According to DD-PBE0, H_i in a-In-Ga-Mg-O (In:Ga:Mg = 1:1:1) (remark: a learned potential made the glass; not checked against measurements; only 9 of 18 sites gave a value; a larger cell would probably lower r2SCAN's barrier at some sites) has a SD over sites of the lowest one-hop barrier from H on a metal to a hydroxyl, charge state -1 of 0.58 eV. At the HSE06 (relaxed in HSE06) level, interstitial H in amorphous Sn-Zn oxide (Sn:Zn = 1:2) (remark: a learned potential made the glass; not checked against measurements; in r2SCAN it would probably ionise first at some sites) shows a site-to-site standard deviation of the lowest H hopping barrier, metal-to-metal hops, q = -1 of 0.37 eV. According to HISS, a single H trapped at an O vacancy in amorphous In–W–O with an In:W cation ratio of 14:1 (remark: a learned potential made the glass; not checked against measurements; only 6 of 12 sites gave a value; in r2SCAN it would probably ionise first at most sites) has a SD over sites of the lowest one-hop barrier from H on a metal to a hydroxyl, charge state +1 of 0.15 eV. At the HISS level, an O vacancy in amorphous In-Ti oxide (In:Ti = 5:1) (remark: a learned potential made the glass; not checked against measurements) shows a σ of the lowest one-hop vacancy barrier over sites, charge +2 of 0.40 eV. According to r²SCAN, H at an interstitial site in amorphous In-Ge oxide (In:Ge = 5:1 at. ratio) (remark: a learned potential made the glass; not checked against measurements) has a site-to-site standard deviation of the minimum single-hop proton migration barrier to another O, q = +1 of 0.26 eV. At the DD-PBE0 level, an O vacancy holding one H in amorphous In-Ga-Zn oxide (In:Ga:Zn = 3:2:1) (remark: a learned potential made the glass; not checked against measurements; in r2SCAN it would probably ionise first at some sites) shows a SD over sites of the lowest one-hop barrier from H on a metal to a hydroxyl, charge state +1 of 0.32 eV.